Computed values

- orthorhombic VW3N4 [Pmm2, #25]: EV93 N(E) within ~0.4 eV of EF 0.526 states/eV per atom
- monoclinic RhSi2 [C2/m, #12], gold substituting for rhodium (Au_Rh) (site 2 of 2), 1 out of 12: r²SCAN N(E) within ~0.4 eV of EF 0.215 states/eV per atom